DFT results

Q: What does PET-OMat, on slabs that it relaxed and DFT didn't give for intermetallic Ni<sub>2</sub>Ga<sub>3</sub> (P-3m1, trigonal)?
A: The average surface energy of the equilibrium crystal shape from slabs relaxed only with a machine-learning potential is 1.23 J/m^2, the area fraction of the dominant facet family in the Wulff shape (slabs relaxed by MLIP only) is 37 %, the flatness of the equilibrium crystal shape from slabs relaxed only with a machine-learned interatomic potential is 1, the Wulff shape elongation (slabs relaxed with an MLIP only) is 1.12 and the Wulff shape sphericity from slabs relaxed only with a machine-learned potential is 0.94.

Task: estimate the PET-OMat, on slabs that it relaxed and DFT didn't result for lithium tetrafluoroaluminate (LiAlF<sub>4</sub>) (P2<sub>1</sub>/c, monoclinic).
Answer: average surface energy of the equilibrium crystal shape from slabs relaxed only with a machine-learning potential 0.52 J/m^2, area fraction of the dominant facet family in the Wulff shape (slabs relaxed by MLIP only) 34 %, flatness of the equilibrium crystal shape from slabs relaxed only with a machine-learned interatomic potential 1.07, Wulff shape elongation (slabs relaxed with an MLIP only) 1.28 and Wulff shape sphericity from slabs relaxed only with a machine-learned potential 0.93

Task: estimate the PET-OMat, on slabs that it relaxed and DFT didn't result for Tl3PO4 (P63).
Answer: average surface energy of the equilibrium crystal shape from slabs relaxed only with a machine-learning potential 0.12 J/m^2, area fraction of the dominant facet family in the Wulff shape (slabs relaxed by MLIP only) 69 %, flatness of the equilibrium crystal shape from slabs relaxed only with a machine-learned interatomic potential 1, Wulff shape elongation (slabs relaxed with an MLIP only) 2.06 and Wulff shape sphericity from slabs relaxed only with a machine-learned potential 0.86

Task: estimate the PET-OMat, on slabs that it relaxed and DFT didn't result for europium aluminum germanide (EuAl<sub>2</sub>Ge<sub>2</sub>) (P-3m1, trigonal) (face: (0 0 1)).
Answer: average surface energy of the equilibrium crystal shape from slabs relaxed only with a machine-learning potential 0.62 J/m^2, area fraction of the dominant facet family in the Wulff shape (slabs relaxed by MLIP only) 83 %, flatness of the equilibrium crystal shape from slabs relaxed only with a machine-learned interatomic potential 1, Wulff shape elongation (slabs relaxed with an MLIP only) 1.15, Wulff shape sphericity from slabs relaxed only with a machine-learned potential 0.86 and Wulff-shape A<sub>001</sub>/A<sub>total</sub> (MLFF-only slab relaxation) 8 %

Task: estimate the PET-OMat, on slabs that it relaxed and DFT didn't result for PbFCl-type NpOCl (face: (0 0 1)).
Answer: average surface energy of the equilibrium crystal shape from slabs relaxed only with a machine-learning potential 0.29 J/m^2, area fraction of the dominant facet family in the Wulff shape (slabs relaxed by MLIP only) 65 %, flatness of the equilibrium crystal shape from slabs relaxed only with a machine-learned interatomic potential 3.81, Wulff shape elongation (slabs relaxed with an MLIP only) 1, Wulff shape sphericity from slabs relaxed only with a machine-learned potential 0.69 and Wulff-shape A<sub>001</sub>/A<sub>total</sub> (MLFF-only slab relaxation) 65 %

Task: estimate the PET-OMat, on slabs that it relaxed and DFT didn't result for yttrium osmium iodide (Y<sub>2</sub>Os<sub>2</sub>I) (P-6m2, hexagonal) (face: (0 0 1)).
Answer: average surface energy of the equilibrium crystal shape from slabs relaxed only with a machine-learning potential 0.33 J/m^2, area fraction of the dominant facet family in the Wulff shape (slabs relaxed by MLIP only) 76 %, flatness of the equilibrium crystal shape from slabs relaxed only with a machine-learned interatomic potential 7.53, Wulff shape elongation (slabs relaxed with an MLIP only) 1, Wulff shape sphericity from slabs relaxed only with a machine-learned potential 0.52 and Wulff-shape A<sub>001</sub>/A<sub>total</sub> (MLFF-only slab relaxation) 76 %

Q: What does PET-OMat, on slabs that it relaxed and DFT didn't give for double perovskite barium magnesium tungstate?
A: The average surface energy of the equilibrium crystal shape from slabs relaxed only with a machine-learning potential is 1.00 J/m^2, the area fraction of the dominant facet family in the Wulff shape (slabs relaxed by MLIP only) is 67 %, the flatness of the equilibrium crystal shape from slabs relaxed only with a machine-learned interatomic potential is 1, the Wulff shape elongation (slabs relaxed with an MLIP only) is 1 and the Wulff shape sphericity from slabs relaxed only with a machine-learned potential is 0.95.

Q: What does PET-OMat, on slabs that it relaxed and DFT didn't give for niobium nitride (Nb<sub>4</sub>N<sub>5</sub>) (I4/m, tetragonal)?
A: The average surface energy of the equilibrium crystal shape from slabs relaxed only with a machine-learning potential is 1.14 J/m^2, the area fraction of the dominant facet family in the Wulff shape (slabs relaxed by MLIP only) is 56 %, the flatness of the equilibrium crystal shape from slabs relaxed only with a machine-learned interatomic potential is 1.04, the Wulff shape elongation (slabs relaxed with an MLIP only) is 1 and the Wulff shape sphericity from slabs relaxed only with a machine-learned potential is 0.84.

Task: estimate the PET-OMat, on slabs that it relaxed and DFT didn't result for strontium zinc fluoride (SrZnF<sub>4</sub>) (Cmc2<sub>1</sub>, orthorhombic).
Answer: average surface energy of the equilibrium crystal shape from slabs relaxed only with a machine-learning potential 0.44 J/m^2, area fraction of the dominant facet family in the Wulff shape (slabs relaxed by MLIP only) 35 %, flatness of the equilibrium crystal shape from slabs relaxed only with a machine-learned interatomic potential 1.18, Wulff shape elongation (slabs relaxed with an MLIP only) 1.09 and Wulff shape sphericity from slabs relaxed only with a machine-learned potential 0.91

Q: What does PET-OMat, on slabs that it relaxed and DFT didn't give for lithium yttrium sulfide (LiYS<sub>2</sub>) (P-3m1, trigonal) (face: (0 0 1))?
A: The average surface energy of the equilibrium crystal shape from slabs relaxed only with a machine-learning potential is 0.42 J/m^2, the area fraction of the dominant facet family in the Wulff shape (slabs relaxed by MLIP only) is 44 %, the flatness of the equilibrium crystal shape from slabs relaxed only with a machine-learned interatomic potential is 1.24, the Wulff shape elongation (slabs relaxed with an MLIP only) is 1, the Wulff shape sphericity from slabs relaxed only with a machine-learned potential is 0.87 and the Wulff-shape A<sub>001</sub>/A<sub>total</sub> (MLFF-only slab relaxation) is 4 %.

Task: estimate the PET-OMat, on slabs that it relaxed and DFT didn't result for yttria (Y<sub>2</sub>O<sub>3</sub>) (R-3c, rhombohedral).
Answer: average surface energy of the equilibrium crystal shape from slabs relaxed only with a machine-learning potential 1.12 J/m^2, area fraction of the dominant facet family in the Wulff shape (slabs relaxed by MLIP only) 61 %, flatness of the equilibrium crystal shape from slabs relaxed only with a machine-learned interatomic potential 1, Wulff shape elongation (slabs relaxed with an MLIP only) 1.02 and Wulff shape sphericity from slabs relaxed only with a machine-learned potential 0.92

Task: estimate the PET-OMat, on slabs that it relaxed and DFT didn't result for NaSbB<sub>2</sub>O<sub>6</sub> (R-3, rhombohedral) (face: (0 0 1)).
Answer: average surface energy of the equilibrium crystal shape from slabs relaxed only with a machine-learning potential 0.58 J/m^2, area fraction of the dominant facet family in the Wulff shape (slabs relaxed by MLIP only) 63 %, flatness of the equilibrium crystal shape from slabs relaxed only with a machine-learned interatomic potential 1.6, Wulff shape elongation (slabs relaxed with an MLIP only) 1, Wulff shape sphericity from slabs relaxed only with a machine-learned potential 0.83 and Wulff-shape A<sub>001</sub>/A<sub>total</sub> (MLFF-only slab relaxation) 34 %